a-InGaZnO4 (cooling rate 270 K/ps), O atom (bonded to 1 In, 1 Ga and 1 Zn; 3.51 Å from the defect) at interstitial H (charge +1; as a hydroxyl; nearest metals In at 2.6 Å, In at 2.7 Å, In at 2.8 Å, Ga at 2.8 Å and Zn at 2.9 Å) by LAK on r²SCAN geometries (remark: such values missed their lab check; a learned potential made the glass; includes a lasting rearrangement of the glass) => NQCC C_Q for ¹⁷O 4.25 MHz